Relaxed structures from a DFT study of one H2O molecule in amorphous Na2Si2O5

They can include metastable forms, forms that only their symmetry keeps from distorting, and reference structures, such as a clean host or a free molecule. Many lattices were held, and may come from another functional. Learned potentials proposed many of the starting structures, and made any amorphous part.

A cell of the film with one added H2O (2 H, 24 Na, 61 O and 24 Si atoms), relaxed in r2SCAN+rVV10:
111
Lattice="10.5863 -0.2178 0.1913 -0.2059 11.5864 0.1078 0.2022 0.1109 12.012" pbc="T T T"
O 6.28 1.38 0.229
O 4.732 3.433 0.641
Na 1.04 5.802 0.554
O 2.309 0.577 0.806
O 9.789 2.366 1.003
O 7.393 3.586 1.135
Si 9.027 3.741 1.062
Na 3.969 10.893 1.097
Si 4.176 4.915 1.218
O 3.834 8.172 1.292
Na 10.49 0.193 1.533
O 9.201 9.747 1.452
O 2.658 4.786 1.691
Na 2.589 2.477 1.964
O 5.24 5.395 2.286
O 8.66 7.267 2.304
O 9.363 4.623 2.447
H 10.537 2.211 2.467
O 1.603 7.87 2.716
Si 8.803 8.896 2.704
Si 3.221 8.242 2.81
O 0.549 2.156 3.027
Na 6.107 7.208 3.025
Na 6.112 3.494 3.055
O 3.202 9.871 3.091
Si 8.993 5.98 3.235
O 7.395 9.235 3.461
O 4.075 2.839 3.67
Na 3.565 5.165 3.933
O 4.015 7.465 3.922
Si 0.54 7.959 3.94
O 9.989 8.889 3.881
H 10.577 1.665 4.013
O 10.324 6.307 4.136
O 7.699 5.785 4.201
O 5.365 10.617 4.305
O 3.265 0.379 4.471
Na 0.028 3.968 4.538
Si 3.769 10.517 4.48
Si 6.843 10.093 4.783
Si 3.845 1.855 4.864
O 7.779 11.434 4.887
O 6.892 3.514 5.17
O 9.901 1.655 5.444
O 1.16 8.208 5.389
Si 7.612 4.946 5.623
O 5.212 1.539 5.73
O 3.366 9.633 5.758
O 2.728 2.399 5.932
Si 8.814 0.631 5.99
Na 4.718 7.803 6.111
O 6.782 9.177 6.082
Na 1.156 0.577 6.24
Si 6.403 2.432 6.297
O 1.354 4.604 6.253
O 8.998 4.715 6.292
O 4.029 4.698 6.363
Na 9.726 9.212 6.434
O 6.438 5.734 6.512
Si 2.1 8.957 6.607
Si 2.646 3.847 6.691
Na 0.141 6.329 6.68
O 7.604 1.502 6.833
O 9.124 11.159 7.153
O 1.217 10.078 7.288
Si 5.302 4.891 7.398
Na 10.165 3.104 7.46
O 2.697 7.822 7.541
O 5.941 3.362 7.575
Na 7.305 7.62 7.747
O 9.499 7.611 7.883
Na 7.099 10.66 7.985
O 3.353 0.864 8.288
O 0.756 1.623 8.268
O 2.742 3.462 8.311
Si 2.191 1.964 8.785
O 4.924 5.581 8.75
Na 7.62 2.614 9.036
O 4.838 10.309 9.021
Na 10.359 10.813 9.002
Na 2.655 6.216 9.069
Si 4.227 0.059 9.377
Si 9.761 7.37 9.427
O 9.489 3.671 9.548
O 0.268 6.253 9.49
Na 1.939 9.062 9.469
O 7.061 8.975 9.574
O 5.376 1.092 9.925
Na 4.445 3.546 10.046
O 8.532 6.326 10.03
O 8.019 0.551 10.175
Si 5.71 9.469 10.195
Si 9.61 5.063 10.259
O 10.203 8.633 10.284
O 2.36 1.99 10.429
Na 6.331 6.056 10.473
Na 10.03 1.725 10.658
O 6.632 3.727 10.662
O 3.017 11.108 10.661
O 4.787 8.3 10.794
Si 6.624 0.561 10.911
O 0.427 11.577 11.122
Na 8.663 10.024 11.248
Si 2.095 0.561 11.3
O 2.276 7.644 11.375
O 5.929 10.601 11.422
Si 3.785 7.557 11.843
O 9.743 4.901 11.91
O 4.4 6.03 11.872
Na 0.63 9.278 12.041
Si 6.436 3.15 12.11

A cell of the film with one added H2O (2 H, 24 Na, 61 O and 24 Si atoms), relaxed in r2SCAN+rVV10:
111
Lattice="10.5863 -0.2178 0.1913 -0.2059 11.5864 0.1078 0.2022 0.1109 12.012" pbc="T T T"
O 6.215 1.368 0.253
Na 1.041 5.835 0.458
O 4.732 3.446 0.69
O 2.29 0.484 0.808
O 9.845 2.392 1.019
Na 3.92 10.7 0.99
O 7.405 3.541 1.14
Si 9.035 3.741 1.073
Si 4.213 4.955 1.225
O 3.812 8.172 1.275
O 9.2 9.749 1.444
Na 10.425 0.249 1.536
O 2.686 4.869 1.7
Na 3.093 2.206 1.886
H 0.451 2.905 2.023
H 1.686 3.845 2.35
O 5.279 5.448 2.277
O 8.636 7.277 2.338
O 9.328 4.645 2.445
O 1.132 3.09 2.721
O 1.586 7.861 2.701
Si 8.801 8.91 2.705
Si 3.201 8.241 2.799
Na 6.219 3.61 3.1
Na 6.118 7.25 3.087
O 3.176 9.872 3.06
Si 8.98 5.984 3.26
O 7.402 9.266 3.462
O 4.2 2.906 3.713
O 4 7.478 3.917
Si 0.532 7.973 3.934
O 9.995 8.913 3.873
Na 3.616 5.186 3.969
O 7.688 5.757 4.226
O 10.304 6.33 4.161
O 3.301 0.446 4.348
O 5.356 10.626 4.25
Si 3.761 10.557 4.423
Na 0.011 3.782 4.562
Si 6.821 10.112 4.778
Si 3.883 1.888 4.861
O 7.739 11.451 4.932
O 6.898 3.494 5.227
O 1.171 8.235 5.372
O 9.886 1.643 5.528
Si 7.609 4.934 5.662
O 3.344 9.714 5.724
O 5.201 1.517 5.776
O 2.732 2.407 5.904
Si 8.798 0.627 6.04
Na 4.693 7.852 6.116
O 6.72 9.169 6.056
Na 1.104 0.627 6.217
Si 6.389 2.416 6.348
O 1.331 4.588 6.288
O 8.989 4.723 6.34
O 4.007 4.708 6.375
Na 9.736 9.221 6.432
O 6.424 5.73 6.531
Na 0.126 6.331 6.604
Si 2.099 9.009 6.58
Si 2.632 3.837 6.696
O 7.571 1.48 6.907
O 9.068 11.119 7.19
O 1.202 10.113 7.267
Si 5.281 4.897 7.411
Na 10.14 3.095 7.476
O 2.724 7.886 7.513
O 5.905 3.364 7.609
Na 7.324 7.636 7.714
O 9.522 7.603 7.87
Na 7.03 10.651 7.935
O 3.346 0.845 8.291
O 0.748 1.615 8.292
O 2.749 3.435 8.313
Si 2.189 1.946 8.796
O 4.897 5.59 8.761
Na 2.632 6.244 9.006
O 4.838 10.295 9.016
Na 10.339 10.806 8.993
Na 7.602 2.604 9.065
Si 4.224 0.042 9.374
Si 9.769 7.361 9.416
Na 1.932 9.077 9.434
O 0.269 6.242 9.504
O 9.47 3.663 9.565
O 7.078 8.986 9.551
O 5.371 1.073 9.928
Na 4.454 3.546 10.009
O 8.531 6.325 10.014
O 8.023 0.577 10.24
Si 5.729 9.463 10.181
Si 9.601 5.059 10.261
O 10.21 8.623 10.275
O 2.368 1.961 10.444
Na 6.335 6.058 10.457
Na 10.039 1.728 10.65
O 6.603 3.722 10.687
O 3.01 11.078 10.654
O 4.822 8.288 10.793
Si 6.61 0.555 10.934
O 0.407 11.563 11.108
Na 8.69 10.045 11.232
Si 2.079 0.524 11.295
O 2.294 7.651 11.33
O 5.929 10.586 11.419
Si 3.795 7.556 11.819
O 9.727 4.909 11.914
O 4.41 6.03 11.861
Na 0.623 9.278 12.036
Si 6.426 3.136 12.132

A cell of the film with one added H2O (2 H, 24 Na, 61 O and 24 Si atoms), relaxed in r2SCAN+rVV10:
111
Lattice="10.5863 -0.2178 0.1913 -0.2059 11.5864 0.1078 0.2022 0.1109 12.012" pbc="T T T"
O 6.284 1.254 0.143
O -0.078 7.893 0.185
Na 1.083 5.938 0.312
H 9.634 7.487 0.749
O 4.69 3.255 0.773
O 7.331 3.52 1.004
Si 8.967 3.734 1.028
O 1.694 0.643 1.075
O 9.783 2.401 1.069
Na 0.89 9.815 1.074
O 3.6 7.941 1.191
Si 4.139 4.797 1.259
Na 4.471 11.19 1.278
O 2.589 4.767 1.642
O 9.191 10.005 1.745
Na 2.39 2.564 1.914
Na 10.08 0.592 2.304
O 5.172 5.306 2.342
O 8.602 7.356 2.304
O 9.179 4.675 2.393
Si 3.113 8.194 2.714
O 1.479 7.922 2.763
Si 8.726 8.966 2.817
O 3.123 9.861 2.862
Na 5.956 3.334 2.953
Na 6.012 7.184 2.952
Si 8.893 6.023 3.205
O 7.253 9.175 3.477
O 3.833 2.885 3.686
O 3.942 7.491 3.847
Na 3.522 5.189 3.976
Si 0.44 7.908 4.001
O 9.871 8.842 4.03
O 10.239 6.255 4.114
O 5.219 10.661 4.068
O 7.61 5.895 4.192
O 3.148 0.393 4.303
Si 3.622 10.518 4.284
Na 10.401 3.663 4.711
Si 6.65 10.139 4.69
O 7.627 11.449 4.717
Si 3.738 1.826 4.836
O 9.886 1.528 5.048
O 6.739 3.56 5.014
O 1.083 8.075 5.446
Si 7.472 4.96 5.544
O 5.185 1.5 5.566
O 3.201 9.652 5.557
Si 8.77 0.636 5.744
O 2.721 2.243 6.048
Na 4.617 7.849 6.038
O 6.492 9.324 6.035
Si 6.346 2.443 6.146
Na 1.027 0.576 6.211
O 8.836 4.614 6.219
O 1.204 4.386 6.287
O 3.861 4.634 6.395
O 6.282 5.721 6.435
Na 9.684 9.204 6.448
O 7.62 1.575 6.619
Si 2.041 8.967 6.551
Si 2.533 3.71 6.766
Na 10.583 5.957 6.803
O 9.062 11.21 6.967
O 1.121 10.076 7.199
O 5.873 3.324 7.449
Si 5.191 4.845 7.356
Na 10.01 2.988 7.477
O 2.774 7.917 7.469
Na 7.099 7.702 7.577
O 9.288 7.484 7.711
Na 6.974 10.812 7.831
O 0.73 1.558 8.288
O 2.66 3.391 8.401
O 3.349 0.848 8.722
O 4.856 5.541 8.714
Na 2.585 6.317 8.914
Na 10.237 10.817 8.933
Si 2.096 1.92 8.967
Na 7.447 2.547 9.003
Si 9.617 7.293 9.245
O 6.83 9.129 9.23
O 0.137 6.191 9.323
O 9.313 3.629 9.517
Na 1.876 9.225 9.556
O 4.329 10.093 9.64
O 5.864 0.733 9.655
Si 4.341 0.11 9.758
O 8.434 6.299 9.983
O 10.092 8.58 10.051
Na 4.149 3.927 10.235
Si 9.509 5.029 10.198
Si 5.71 9.373 10.287
O 8.41 0.45 10.407
Na 6.303 5.937 10.41
O 2.003 2.09 10.619
O 6.363 3.603 10.599
Na 10.129 1.878 10.775
Si 6.927 0.368 10.916
O 2.607 7.433 10.881
O 0.986 11.125 10.907
O 5.264 8.033 11.068
O 3.746 0.306 11.266
H 10.54 8.044 11.413
Si 2.101 0.642 11.519
Na 9.295 10.171 11.484
O 6.185 10.457 11.494
Si 3.929 7.349 11.714
O 9.687 4.863 11.839
O 4.458 5.787 11.852
Si 6.34 3.024 12.055

A cell of the film with one added H2O (2 H, 24 Na, 61 O and 24 Si atoms), relaxed in r2SCAN+rVV10:
111
Lattice="10.5863 -0.2178 0.1913 -0.2059 11.5864 0.1078 0.2022 0.1109 12.012" pbc="T T T"
O 6.314 1.388 0.214
O 4.781 3.457 0.646
Na 1.059 5.833 0.615
H 7.8 7.229 0.814
O 2.289 0.615 0.857
O 9.885 2.396 0.955
Si 9.089 3.735 1.07
Na 3.932 10.824 1.06
O 7.449 3.567 1.158
Si 4.213 4.949 1.214
O 3.842 8.192 1.296
Na 10.367 0.284 1.48
O 9.253 9.76 1.496
O 2.7 4.788 1.703
Na 2.804 2.519 1.806
O 5.274 5.413 2.287
O 8.747 7.268 2.341
O 9.423 4.625 2.467
O 1.623 7.84 2.738
Si 3.234 8.239 2.819
Si 8.861 8.914 2.75
Na 6.107 3.49 3.044
Na 6.112 7.258 2.97
O 3.196 9.864 3.108
Si 9.043 5.967 3.276
O 7.436 9.219 3.481
O 4.059 2.83 3.673
Na 3.601 5.174 3.946
O 4.043 7.467 3.923
O 10.035 8.889 3.931
Si 0.581 7.951 3.977
O 7.723 5.79 4.204
O 10.355 6.303 4.196
O 5.386 10.598 4.286
O 3.288 0.368 4.472
Si 3.791 10.506 4.487
Na 10.548 3.617 4.706
Si 6.863 10.089 4.79
Si 3.868 1.839 4.873
O 7.797 11.426 4.889
O 6.89 3.517 5.151
O 9.966 1.628 5.414
O 1.214 8.204 5.417
Si 7.612 4.941 5.618
O 5.25 1.524 5.71
O 3.401 9.636 5.779
Si 8.868 0.632 5.966
O 2.767 2.37 5.96
Na 4.739 7.791 6.123
O 6.786 9.177 6.087
O 1.356 4.559 6.179
Na 1.153 0.579 6.279
Si 6.435 2.424 6.283
O 8.991 4.689 6.295
O 4.029 4.692 6.361
Na 9.787 9.23 6.432
O 6.438 5.729 6.507
Na 0.15 6.285 6.614
Si 2.143 8.959 6.638
Si 2.646 3.835 6.679
O 7.651 1.516 6.814
O 9.154 11.161 7.148
O 1.255 10.074 7.325
Si 5.307 4.877 7.392
Na 10.161 3.077 7.451
O 5.954 3.35 7.56
O 2.744 7.824 7.569
Na 7.34 7.627 7.696
O 9.549 7.587 7.831
Na 7.131 10.683 7.983
O 3.344 0.907 8.327
O 0.745 1.635 8.314
O 2.714 3.493 8.312
Si 2.178 1.999 8.822
O 4.93 5.55 8.752
Na 7.641 2.612 9.032
O 4.807 10.346 9.007
Na 2.672 6.202 9.08
Na 10.329 10.814 9.054
Si 4.237 0.102 9.397
Si 9.82 7.364 9.372
O 0.296 6.249 9.48
O 6.994 8.945 9.5
Na 2.004 9.083 9.485
O 9.511 3.678 9.558
O 5.41 1.122 9.915
Na 4.507 3.535 10.019
O 8.562 6.34 9.987
O 8.043 0.536 10.16
Si 5.673 9.469 10.158
Si 9.637 5.067 10.267
O 10.19 8.629 10.256
O 2.368 2.038 10.466
Na 6.282 6.077 10.486
Na 10.044 1.723 10.652
O 6.683 3.754 10.674
O 4.682 8.348 10.745
O 3.061 11.173 10.723
Si 6.65 0.558 10.898
O 0.458 11.594 11.131
Si 2.105 0.605 11.338
H 7.984 7.286 11.295
Na 8.481 9.803 11.325
O 2.238 7.662 11.43
O 5.938 10.598 11.386
Si 3.763 7.584 11.848
O 9.733 4.957 11.925
O 4.385 6.058 11.869
Na 0.613 9.342 12.005
Si 6.491 3.161 12.115
O 7.478 7.643 12.064

A cell of the film (24 Na, 60 O and 24 Si atoms), relaxed in r2SCAN+rVV10:
108
Lattice="10.5863 -0.2178 0.1913 -0.2059 11.5864 0.1078 0.2022 0.1109 12.012" pbc="T T T"
O 6.284 1.397 0.251
Na 1.029 5.826 0.531
O 4.745 3.451 0.671
O 2.189 0.603 0.856
O 9.822 2.36 0.978
Si 9.059 3.721 1.078
Na 3.872 10.862 1.07
O 7.413 3.59 1.159
Si 4.18 4.945 1.223
O 3.81 8.187 1.288
O 9.157 9.747 1.437
Na 10.307 0.259 1.511
O 2.653 4.802 1.67
Na 2.716 2.523 1.796
O 5.223 5.417 2.31
O 8.668 7.259 2.295
O 9.395 4.615 2.465
O 1.582 7.86 2.709
Si 8.785 8.891 2.694
Si 3.197 8.243 2.807
Na 6.06 3.485 3.047
Na 6.101 7.219 3.063
O 3.166 9.871 3.089
Si 8.994 5.976 3.235
O 7.379 9.214 3.462
O 3.989 2.845 3.66
Na 3.528 5.184 3.943
O 3.99 7.471 3.922
Si 0.523 7.971 3.937
O 9.979 8.903 3.863
O 7.688 5.786 4.186
O 10.304 6.322 4.16
O 5.344 10.611 4.283
O 3.242 0.377 4.454
Si 3.75 10.515 4.472
Na 10.495 3.645 4.707
Si 6.822 10.088 4.775
Si 3.815 1.85 4.86
O 7.757 11.425 4.871
O 6.86 3.52 5.146
O 9.914 1.639 5.403
O 1.148 8.232 5.381
Si 7.581 4.948 5.606
O 5.203 1.541 5.687
O 3.355 9.642 5.76
Si 8.822 0.635 5.951
O 2.721 2.372 5.959
Na 4.681 7.792 6.115
O 6.744 9.176 6.075
Na 1.101 0.594 6.244
O 1.316 4.566 6.194
Si 6.392 2.429 6.272
O 8.958 4.704 6.287
O 3.986 4.695 6.365
Na 9.722 9.215 6.434
O 6.399 5.732 6.49
Na 0.116 6.311 6.634
Si 2.087 8.967 6.605
Si 2.605 3.835 6.685
O 7.598 1.508 6.803
O 9.109 11.162 7.132
O 1.209 10.087 7.295
Na 10.117 3.089 7.446
Si 5.273 4.883 7.383
O 2.68 7.823 7.532
O 5.913 3.353 7.552
Na 7.286 7.639 7.731
O 9.485 7.594 7.868
Na 7.081 10.696 7.965
O 3.312 0.889 8.343
O 0.711 1.631 8.286
O 2.684 3.48 8.317
O 4.909 5.566 8.744
Si 2.138 1.986 8.815
Na 7.589 2.616 9.031
Na 10.331 10.813 8.996
Na 2.627 6.205 9.06
O 4.785 10.339 9.055
Si 4.188 0.09 9.431
Si 9.755 7.364 9.414
O 9.459 3.684 9.543
O 0.257 6.25 9.493
Na 1.93 9.06 9.461
O 7.037 9.017 9.556
O 5.343 1.121 9.966
Na 4.459 3.55 10.027
O 8.524 6.337 10.036
O 7.989 0.566 10.172
Si 5.692 9.498 10.198
Si 9.594 5.066 10.271
O 10.197 8.634 10.26
O 2.292 2.017 10.464
Na 6.326 6.061 10.458
Na 9.998 1.752 10.658
O 6.629 3.741 10.68
O 2.99 11.152 10.736
O 4.787 8.313 10.797
Si 6.607 0.579 10.931
O 0.372 11.575 11.116
Na 8.646 10.02 11.222
Si 2.018 0.586 11.334
O 2.274 7.649 11.36
O 5.908 10.618 11.436
Si 3.781 7.571 11.837
O 9.737 4.906 11.92
O 4.412 6.049 11.875
Na 0.598 9.28 12.034
Si 6.454 3.168 12.132

A cell of the film with one added H2O (2 H, 24 Na, 61 O and 24 Si atoms), relaxed in r2SCAN+rVV10:
111
Lattice="11.727 -0.1606 0.0429 -0.1636 11.0935 -0.3904 0.0427 -0.3998 11.1736" pbc="T T T"
Si 5.947 8.508 -0.198
O 5.512 1.403 0.034
O 4.418 8.312 0.243
Na -0.038 10.674 0.366
O 6.346 5.38 0.461
Na 0.727 7.12 0.717
Na 9.548 7.542 0.948
O 6.945 8.32 1.096
Na 10.932 2.858 1.253
O 0.98 1.658 1.357
Na 2.117 4.661 1.428
Na 7.794 3.776 1.458
O 8.359 0.329 1.639
O 3.538 1.43 1.729
Si 5.191 1.55 1.713
Si 3.686 8.14 1.688
O -0.061 5.155 1.837
O 2.755 6.874 1.813
H 7.377 0.243 1.923
O 11.269 8.71 1.934
O 5.668 3.031 2.047
O 2.909 9.561 1.967
H 8.671 1.15 2.114
Na 4.965 5.3 2.077
O 5.899 0.323 2.415
Si 2.1 1.697 2.481
Si 6.549 8.159 2.7
O 9.405 6.132 2.793
O 4.917 8.09 2.793
Na 9.223 10.325 2.945
O 9.387 2.308 3.003
Si 10.922 5.516 3.159
O 6.883 6.611 3.227
O 2.187 3.123 3.264
Si 2.379 10.139 3.373
Si 11.51 8.431 3.49
O 1.85 0.486 3.582
O 7.277 9.226 3.597
O -0.057 6.961 3.831
Si 8.218 5.975 3.936
O 7.95 4.329 3.988
O 4.036 4.917 3.963
O 1.293 9.099 3.996
Si 9.275 3.312 4.201
Na 5.851 3.364 4.337
O 10.539 4.38 4.319
Na 2.34 6.68 4.287
Na 5.962 -0.213 4.458
Si 3.125 3.724 4.523
O 10.47 9.138 4.473
O 3.535 10.26 4.509
Na 5.231 6.449 4.995
O 3.915 2.553 5.252
O 2.019 4.546 5.449
O 8.544 6.563 5.362
Na 8.494 8.836 5.377
O 9.086 2.686 5.715
Na 0.279 10.451 5.657
O 3.913 7.963 5.886
Si 3.862 9.525 5.948
Na 10.695 7.423 6.23
O 5.268 10.354 6.29
O 7.684 0.582 6.595
Na 9.915 4.921 6.702
Si 1.233 4.693 6.844
Si 8.177 2.107 6.939
O 5.581 5.41 6.941
O 0.316 5.96 6.871
O 6.815 3 6.984
O 2.789 10.18 7.03
Na 3.909 1.362 7.051
O 0.399 3.275 7.07
Si 6.677 10.565 7.11
O 7.487 9.239 7.323
Na 7.275 6.945 7.386
O 11.378 9.081 7.578
O 0.191 0.701 7.813
Si 5.922 4.128 7.785
Na 3.83 6.663 7.763
O 2.363 4.763 8.097
O 9.356 6.734 8.132
O 9.055 2.119 8.295
Si 0.603 2.195 8.251
O 4.596 3.313 8.385
Na 0.672 7.39 8.541
Si 11.55 10.336 8.537
O 2.217 2.206 8.617
Si 2.664 9.722 8.641
Na 9.238 8.848 8.677
O 6.436 0.281 8.88
O 2.721 8.184 8.869
Si 3.076 3.597 9.003
O 10.043 4.423 8.976
O 6.84 4.508 9.089
O 1.321 10.462 9.262
O 3.865 10.608 9.359
Si 9.853 2.92 9.533
Si 9.849 5.992 9.453
O 11.431 2.388 9.59
O 10.43 10.523 9.652
O 6.39 7.013 9.835
Si 5.559 -0.217 10.168
Si 7.039 5.555 10.339
O 11.037 6.668 10.268
O 6.197 9.578 10.324
Na 8.67 0.445 10.631
O 3.144 3.709 10.572
O 8.61 5.874 10.559
Na 2.504 1.247 10.793
Na 5.373 3.204 10.831
O 9.163 2.645 10.92

A cell of the film with one added H2O (2 H, 24 Na, 61 O and 24 Si atoms), relaxed in r2SCAN+rVV10:
111
Lattice="11.727 -0.1606 0.0429 -0.1636 11.0935 -0.3904 0.0427 -0.3998 11.1736" pbc="T T T"
Si 5.934 8.564 -0.281
H 9.533 10.651 -0.265
O 4.407 8.397 0.169
O 6.11 5.615 0.325
H 8.112 10.186 0.392
Na 0.176 10.571 0.437
O 9.008 10.493 0.61
Na 0.721 7.014 0.664
Na 9.548 7.808 0.899
O 6.945 8.335 0.999
Na 11.025 2.78 1.217
Na 8.148 1.527 1.327
O 1.13 1.632 1.313
Na 7.823 4.458 1.316
Na 2.118 4.585 1.437
Si 3.69 8.122 1.611
Si 5.302 1.671 1.662
O 2.796 6.828 1.712
O -0.03 5.093 1.821
O 3.682 1.407 1.875
O 5.729 3.198 1.855
O 11.445 8.603 1.879
Na 4.809 5.327 1.983
O 2.891 9.517 1.95
O 6.262 0.627 2.359
Si 2.18 1.662 2.504
Si 6.573 8.123 2.604
O 9.418 6.085 2.721
O 4.939 8.063 2.701
Na 9.119 10.69 2.99
Si 10.931 5.469 3.124
O 6.921 6.569 3.119
O 9.39 2.066 3.164
O 2.183 3.076 3.306
Si 2.357 10.082 3.363
Si 11.526 8.388 3.45
O 7.288 9.211 3.485
O 1.835 0.431 3.558
O -0.082 6.915 3.832
O 7.985 4.278 3.897
O 3.995 4.904 3.937
Si 8.24 5.932 3.878
Na 5.744 10.846 3.88
O 1.295 9.048 4.027
Si 9.28 3.234 4.213
Na 5.887 3.336 4.203
O 10.541 4.312 4.259
Na 2.312 6.648 4.313
O 10.452 9.145 4.36
Si 3.148 3.686 4.542
O 3.543 10.234 4.457
Na 5.24 6.43 4.914
O 4.003 2.519 5.201
O 8.528 6.535 5.304
Na 8.486 8.828 5.271
O 2.058 4.44 5.539
Na 0.198 10.446 5.651
O 9.067 2.766 5.786
O 3.931 7.94 5.819
Si 3.908 9.505 5.89
O 5.331 10.319 6.144
Na 10.664 7.384 6.222
O 7.724 0.592 6.565
Na 9.904 4.853 6.768
O 0.3 5.919 6.844
Si 1.203 4.639 6.889
O 5.543 5.387 6.86
Na 3.971 1.359 7.027
Si 8.15 2.117 6.974
O 6.758 2.964 7.002
O 2.883 10.165 7.015
Si 6.693 10.56 7.034
O 0.335 3.249 7.157
Na 7.249 6.957 7.295
O 7.506 9.237 7.253
Na 3.77 6.601 7.646
O 11.363 9.046 7.575
Si 5.867 4.127 7.739
O 0.152 0.664 7.882
O 2.293 4.751 8.172
O 9.293 6.683 8.151
Si 0.538 2.163 8.34
O 8.973 2.131 8.359
O 4.541 3.329 8.369
Na 0.65 7.338 8.553
Si 2.713 9.661 8.608
Si 11.582 10.266 8.572
O 2.161 2.19 8.68
Na 9.196 8.858 8.657
O 6.337 0.276 8.761
O 2.724 8.116 8.794
Si 3.035 3.577 9.045
O 6.783 4.568 9.034
O 9.978 4.381 9.088
O 1.375 10.4 9.236
O 3.893 10.51 9.395
Si 9.777 5.965 9.494
Si 9.754 2.866 9.633
O 11.337 2.326 9.673
O 6.387 7.148 9.682
O 10.526 10.395 9.756
Si 5.584 -0.191 10.118
Si 6.938 5.674 10.232
O 10.97 6.663 10.28
O 6.27 9.663 10.344
O 3.155 3.668 10.61
O 8.511 5.888 10.595
Na 5.42 3.266 10.745
Na 2.665 1.165 10.8
O 5.505 1.05 11.137
O 9.084 2.664 11.053

A cell of the film with one added H2O (2 H, 24 Na, 61 O and 24 Si atoms), relaxed in r2SCAN+rVV10:
111
Lattice="11.727 -0.1606 0.0429 -0.1636 11.0935 -0.3904 0.0427 -0.3998 11.1736" pbc="T T T"
Si 5.965 8.551 -0.141
O 5.534 1.45 0.038
O 4.434 8.278 0.234
O 6.373 5.51 0.544
Na 0.8 6.967 0.592
Na 11.539 10.533 0.601
Na 9.711 7.484 0.958
O 6.917 8.472 1.208
Na 10.893 2.803 1.265
O 0.997 1.696 1.39
Na 7.802 3.786 1.472
Na 2.094 4.542 1.462
O 3.552 1.42 1.721
Si 5.192 1.65 1.713
O 2.743 6.769 1.723
Si 3.654 8.048 1.65
O -0.065 5.081 1.829
O 11.533 8.47 1.845
O 5.595 3.166 1.969
O 2.957 9.496 1.969
Na 4.892 5.362 2.086
Na 7.725 10.74 2.101
O 5.96 0.546 2.527
Si 2.123 1.661 2.503
O 10.103 -0.138 2.656
O 9.442 6.103 2.794
O 4.846 7.895 2.783
Si 6.452 8.165 2.791
H 9.946 0.803 2.954
O 9.271 2.316 3.015
H 10.193 10.39 3.039
Si 10.952 5.465 3.159
O 2.234 3.057 3.337
O 6.934 6.662 3.276
Si -0.108 8.489 3.378
Si 2.42 10.068 3.372
O 1.883 0.411 3.565
O 6.974 9.316 3.722
O -0.012 6.876 3.869
O 4.077 4.876 4.015
Si 8.272 6.021 3.958
O 1.373 9.003 4.013
O 7.964 4.382 4.059
Si 9.254 3.317 4.225
Na 5.914 3.36 4.241
O 10.558 4.331 4.321
O 10.549 9.127 4.303
Na 2.352 6.62 4.367
O 3.563 10.219 4.521
Na 5.789 0.057 4.594
Si 3.212 3.646 4.564
Na 5.247 6.42 5.037
O 4.06 2.46 5.216
Na 8.553 9.036 5.214
O 8.63 6.661 5.351
O 2.13 4.416 5.553
Na 0.279 10.426 5.61
O 9.089 2.695 5.745
O 3.92 7.932 5.924
Si 3.863 9.495 5.971
Na 10.705 7.431 6.181
O 5.247 10.338 6.361
O 7.616 0.628 6.58
Na 9.982 4.912 6.675
O 0.386 5.968 6.809
Si 1.266 4.676 6.878
Si 8.174 2.119 6.961
O 5.613 5.462 7.014
O 2.776 10.164 7.031
Na 3.909 1.361 7.083
O 6.857 3.06 7.066
O 0.372 3.295 7.115
Si 6.685 10.567 7.106
Na 7.327 7.003 7.298
O 7.567 9.285 7.282
O 11.381 9.079 7.561
O 0.183 0.699 7.806
Si 5.934 4.17 7.849
Na 3.824 6.663 7.805
O 9.36 6.686 8.114
O 2.34 4.776 8.175
O 9.063 2.039 8.317
Si 0.6 2.186 8.263
O 4.59 3.339 8.394
Na 0.706 7.396 8.503
Si 11.547 10.329 8.533
O 2.218 2.204 8.614
Na 9.279 8.792 8.636
Si 2.665 9.736 8.65
O 6.482 0.263 8.909
O 2.741 8.203 8.901
Si 3.075 3.59 9.036
O 10.006 4.372 8.952
O 6.795 4.533 9.195
O 1.317 10.476 9.254
Si 9.866 5.948 9.429
O 3.873 10.64 9.352
Si 9.855 2.884 9.541
O 11.433 2.363 9.615
O 10.404 10.504 9.634
O 6.504 7.103 9.893
Si 5.557 -0.181 10.187
Na 8.606 0.482 10.24
O 11.094 6.59 10.199
Si 7.077 5.615 10.398
O 6.2 9.643 10.416
O 3.143 3.67 10.604
O 8.665 5.86 10.582
Na 2.469 1.238 10.809
O 9.141 2.585 10.914
Na 5.385 3.306 10.87
